DFT results

Within DFT (PBEsol), the (010) surface of Ta3Ir12Ge2 (C222) is found to have a surface energy of 0.91 J/m2.
an InPa₃O₈(0001) slab (R3̄m, rhombohedral) was studied in r²SCAN+rVV10, where its surface energy equals 0.18 J/m2.
a Ca₂MgTeSe₂(130) slab (Immm, orthorhombic) was studied in r²SCAN+rVV10, where its surface energy equals 0.46 J/m2.
Within r2SCAN meta-GGA, a Ni₁₃Si₃(100) slab (Im3̄m, cubic) is found to have a surface energy of 2.46 J/m2.